Simulation summary

amorphous-state AlF3, reaction Al* + 3 F* + 2 CH4(g) → Al vacancy + AlF(CH3)2(g) + 2 HF(g) at a top Al atom (originally bonded to 5 F), 1.39 nm^2 surface supercell
functional: rev-vdW-DF2//r²SCAN+rVV10
remark: r2SCAN+rVV10 missed its lab check on which materials etch; one site of one small amorphous model
energy of the overall reaction per atom removed: 7.32 eV

ZrF4(s) [C2/c], etch reaction ZrF4(s) + 4 HCl(g) → ZrCl4(g) + 4 HF(g)
functional: r²SCAN+rVV10
energy of the overall reaction per atom removed: 3.38 eV

amorphous-state HfF4, reaction Hf* + 4 F* + 2 HBr(g) → Hf vacancy + HfF2Br2(g) + 2 HF(g) at a top Hf atom (originally bonded to 6 F), 1.39 nm^2 surface supercell
functional: r²SCAN+rVV10
remark: this method missed its lab check on which materials etch; one site of one small amorphous model
energy of the overall reaction per atom removed: 3.36 eV

a-HfO2 surface, F surface density 6.7 nm⁻², reaction Hf* + 4 F* + CO(g) → Hf vacancy + HfF4(CO)(g) at a top Hf atom (originally bonded to 5 F and 1 O), 1.19 nm^2 surface supercell
functional: RPBE//r²SCAN+rVV10
remark: not checked against measurements; one patch of a glass that a learned potential made; the surface is metastable, as it has a lower form
energy of the overall reaction per atom removed: 1.40 eV

β-phase ZrF4(100) with a single added ZrF4 unit, reaction Zr* + 4 F* + HCl(g) → ZrF3Cl(g) + HF(g) at the added Zr atom (originally bonded to 6 F), 1.54 nm^2 surface supercell
functional: HSE06-D3(BJ)//r²SCAN+rVV10
remark: r2SCAN+rVV10 missed its lab check on which materials etch
energy of the overall reaction per atom removed: 1.78 eV